HSE06 predicts that ZnMg₂SeS₂ (Cmc2₁, No. 36) has a HSE06 conduction-band complexity factor of 1, a smallest principal electron effective mass (HSE06) of 0.22 m₀, a maximum eigenvalue of the electron effective mass tensor at the HSE06 level of 0.24 m₀, a smallest HSE06 direct gap between the first and second conduction bands near the band edge of 1.1 eV, an assured Fermi surface complexity factor for electrons from HSE06 of 1 and an assured HSE06 electron DOS effective mass of 0.23 m₀.